DFT results

Within DFT-PBE, Al6Sb5As (space group #157) (remark: doubtful: it includes the strain energy of another functional's geometry) is found to have a mixing energy relative to AlSb and AlAs in the P63mc structure of 10.10 meV atom⁻¹.